Computed values

## D022 tantalum trialuminide (I4/mmm, #139), -0.5% equibiaxial strain in (100)
r2SCAN results
DOS near EF (about ±0.2 eV): 0.149 states/eV per atom
energy relative to the unstrained structure: 0.725 meV/atom
mean biaxial stress (tension positive): -1.520 GPa
⟨vF⟩: 3.423 10⁵ m/s

## LaAuAl5 (P4/mmm)
LDA results
DOS near EF (about ±0.2 eV): 0.323 states/eV per atom

## Ti2WCu (P4/mmm)
r2SCAN results
DOS near EF (about ±0.2 eV): 0.946 states/eV per atom
⟨vF⟩: 3.417 10⁵ m/s
Drude plasma energy ħω_p averaged over directions: 4.724 eV
ħω_p,ab: 4.904 eV
bare c-axis plasma frequency ωp,c: 4.340 eV
direction-averaged ρλ: 8.508 10⁻¹⁶ Ω m²

## LaSiGe (P6/mmm, #191)
PBEsol results
DOS near EF (about ±0.2 eV): 0.716 states/eV per atom
Drude plasma energy ħω_p averaged over directions: 5.582 eV
ħω_p,ab: 6.141 eV
bare c-axis plasma frequency ωp,c: 4.249 eV
direction-averaged ρλ: 9.633 10⁻¹⁶ Ω m²
ρ0λ within the basal plane: 8.266 10⁻¹⁶ Ω m²